r²SCAN+rVV10 shifted to the HSE06 gap predicts that Br₄CuKTl [P2₁/m, no. 11] has a direct absorption at 589 nm of 27 per μm.
r2SCAN gives CaLa₂Pt [Cmcm, no. 63] a field gradient Vzz (Pt) of 19.1 ×10²¹ V/m² and a field gradient's asymmetry (Pt) of 0.88.
r²SCAN+rVV10 with HSE06 band edges predicts that the Te₂O₅(001) (P2₁)/InSe(0001) (P-6m2) heterojunction has a valence offset (film less substrate) of -2.36 eV and a conduction offset (film less substrate) of -0.14 eV.
r2SCAN predicts that H₂LiO₃P [Pna2₁, no. 33] (for T = 300 K) has a frequency below which heat is carried in 100 nm grains (50%) of 66 cm-1.